hybrid DFT (HSE06) run on ZnTiO3 (space group Cmc21), (010) surface, 20.5 Å film finished: calculated smallest direct gap = 4.038 eV; vs expt.: bulk ZnTiO3 (R-3): band gap 3.06 eV
DFT (PBEsol) run on trigonal Ba3CaFe2O9 (space group P-3m1), neutral antisite calcium on the barium sublattice (Ca_Ba) (site 1 of 2), 30-atom host supercell finished: net spin moment of the cell = 0.000 μB, largest spin moment on one atom = 2.141 μB